DFT results

1. CsKAuSb in P2$_1$/m, no. 11: DD-PBE0 calculated band gap 1.3 eV
2. Cd$_4$ZnSe$_5$ in I-4m2, no. 119: r2SCAN atomic volume 28 Å³/atom
3. Ga$_3$AlP$_2$Sb$_2$ in Pmm2, no. 25: PBEsol atomic volume 24 Å³/atom
4. Cs$_2$V$_2$Br$_5$Cl in Amm2, no. 38: HISS (remark: not the ground state) largest atomic spin magnetic moment 2.668 μ_B